Calculated properties

VCo2Si (Fm-3m), (110) surface, 4.0 Å film; PBE; surface formation energy: 1.90 J/m²
MnCo2Ni (Pmm2), (110) surface, 6.1 Å film; SevenNet-0 (machine-learned potential); surface formation energy: 1.45 J/m²
gamma-P3N5 (Imm2), (100) surface, 5.2 Å film; LAK (remark: doubtful: it includes the strain energy of another functional's geometry); surface formation energy: 1.94 J/m²
CuBiSeO (1 0 0) surface (P4/nmm), thickness t = 5.8 Å; SevenNet-0 (machine-learned potential); surface formation energy: 0.40 J/m²
Al2BaSi2 (0 1 0) surface (Pnma), thickness t = 4.3 Å; PET-OMAD-S (machine-learned potential); surface formation energy: 0.82 J/m²
WTaO4 (1 1 0) surface (I41md), thickness t = 7.4 Å; PBE (remark: doubtful: it includes the strain energy of another functional's geometry); surface formation energy: 1.26 J/m²
MgSiO3 (magnesium metasilicate) (C2/m), (1 0 0) surface, thickness t = 10.3 Å; PBEsol; surface formation energy: 1.13 J/m²
TiO2 (titania) (Pnma), (0 1 0) surface, thickness t = 3.7 Å; PET-MAD-S 1.6 (machine-learned potential); surface formation energy: 0.49 J/m²; vs expt.: TiO2 (rutile, P42/mnm): mean surface energy 2.2 J/m² (surface enthalpy)